DFT results

Compound	Case	Method	Length of the new Sn-O bond in the product [Å]
α-cristobalite SiO2(101) with 4.9 single silanols per nm²	reaction O-H* + SnMe(NMe2)3 → O-Sn(NMe2)3* + CH4 (first ligand exchange), 1.63 nm² cell	r2SCAN+rVV10	1.95